Calculated properties

When Ta3NbFe4Co4Ga4 (No. 215) is calculated with PBEsol, the NbFeCoGa–TaFeCoGa mixing energy (F-43m endmembers as reference) is -0.066 meV atom⁻¹.